Computed values

At the transition-state theory on r2SCAN+rVV10 level, the reaction O-H* + Mo(C6H6)2 → O-Mo(C6H6)(C6H6·H)* on amorphous HfO2 with 6.7 OH per nm² (1.19 nm² cell, gas at 10 Pa) (remark: this method missed its lab check on sticking probabilities; a lower path may exist; one patch of a glass that a learned potential made; with estimated vibrations) shows a log10 of the prefactor of the reaction from the adsorbed state in s⁻¹ (250 °C) of 12.7 and a log10 of the rate constant of the reaction from the adsorbed state in s⁻¹ (250 °C) of -2.9.
At the transition-state theory on r2SCAN+rVV10 level, the reaction Ru(PhEt)(Et-chd·H)* + H2 → RuH(PhEt)* + Et-chd·H2 on amorphous Al2O3 with 7.2 OH per nm², carrying the product of O-H* + Ru(PhEt)(Et-chd) → O-Ru(PhEt)(Et-chd·H)* (1.11 nm² cell, gas at 10 Pa) (remark: not checked against measurements; a higher saddle may lie on the way; a lower path may exist; its electronic state is in doubt; one patch of a glass that a learned potential made; the slab has a lower form; with estimated vibrations) shows a log10 of the prefactor of the reaction from the adsorbed state in s⁻¹ (250 °C) of 11.7 and a log10 of the rate constant of the reaction from the adsorbed state in s⁻¹ (250 °C) of -2.7.
According to transition-state theory on r2SCAN+rVV10, the reaction hexyne → C6H10(CH3)* (in which the surface's Si-C bond parts, with what it took from the surface in brackets; hexyne = 3-hexyne) on methylated amorphous SiO2 with 2.8 Si-CH3/nm² and 1.4 OH/nm² (model of SiOCH) (supercell area 1.45 nm², p_gas = 10 Pa) (remark: this method missed its lab check on sticking probabilities; one patch of a glass that a learned potential made; the slab may have a lower form; with estimated vibrations) has a log10 of the prefactor of the reaction from the adsorbed state in s⁻¹ (250 °C) of 11.5 and a log10 of the rate constant of the reaction from the adsorbed state in s⁻¹ (250 °C) of -22.1.
At the transition-state theory on r2SCAN+rVV10 level, the reaction Ru(tmm)(CO)3 → C7H5O3Ru* + H* (by C-H scission; Ru(tmm)(CO)3 = tricarbonyl(trimethylenemethane)ruthenium) at a full inhibitor layer of (dimethylamino)trimethylsilane (bound by SiMe3(NMe2) → SiC5H14N* + ½ H2; 1.9 per nm²) on pristine Ru(0001) (supercell area 1.57 nm², p_gas = 10 Pa) (remark: not checked against measurements; from a constrained structure, not a true saddle; the inhibitors move aside, over an unknown barrier; the rate leaves out the wait in a deeper state, so may be far too fast; the top may be a constrained point on the way into the layer; with estimated vibrations) shows a log10 of the prefactor of the reaction from the adsorbed state in s⁻¹ (250 °C) of 12.1 and a log10 of the rate constant of the reaction from the adsorbed state in s⁻¹ (250 °C) of 2.9.